Computed values

According to r2SCAN, the UIn3 (110) surface (space group Pm-3m, no. 221) (outermost layer 2 In, subsurface UIn and, on the other side, outermost layer UIn, subsurface 2 In) has an avg. surface energy γ_s of 1.12 J m-2 and a mean tensile surface stress averaged over in-plane directions of 0.5 N/m.